Simulation summary

Formula & System & Functional & Remark & Rh 3d5/2 binding energy (referenced to the Fermi level, calibrated to one measured line) [eV] & Binding energy offset of the rhodium 3d5/2 photoemission peak from the substrate's own peak [eV] \\
\hline
bare (111)-oriented rhodium surface & surface Rh atom (bonded to 9 Rh, and to Ru of the adsorbate; level with the adsorbate-free surface's top heavy atom) beside intact adsorbed RuO4, adsorbed at an areal density of 1.01/nm² & RPBE ΔSCF on r²SCAN+rVV10 geometries & its lab check passed, but had no case like this; partly dissociated, with a bond stretched by over 18%; at best metastable, as a reacted form is lower & 307.07 & -0.15 \\